Q: What does TASK give for a silicon vacancy close to the interface between a SiO2 overlayer and 4H-SiC(11-20) (depth 0.7 Å on the 4H-SiC side of interface 2, 3C+1O coordination) (remark: one site in one model; a metastable level in HSE06; the defect moves or rebonds away from this site; includes a wider rearrangement of the stack; its rebonding leaves an atom further out short of a bond; a broken-symmetry spin state; the same calculation in HSE06 missed its lab check)?
A: The (+1/0) charge transition level above the VBM of 4H-SiC is 2.18 eV and the (0/-1) charge transition level above the VBM of 4H-SiC is 1.23 eV.